Calculated properties

compound	case	functional	remark	E_ads (negative for stable adsorption) [eV]
acetylacetone (enol) adsorbed on amorphous SiO2 with 2.1 OSiMe3 and 2.1 OH per nm²	not dissociated, surface concentration 0.69E14 cm-2	r2SCAN+rVV10	not checked against measurements; one small patch, and a learned potential made the glass; the surface is metastable, as it has a lower form; at best metastable, as a reacted form is lower in r2SCAN+rVV10	-0.74
adsorbed Mo(CO)₆ on unpassivated Si(100) with a p(2×2) buckled-dimer reconstruction	not dissociated, surface concentration 0.85E14 cm-2	RPA@PBEsol//r2SCAN+rVV10	not checked against measurements; at best metastable, as a reacted form is lower in r2SCAN+rVV10	-0.47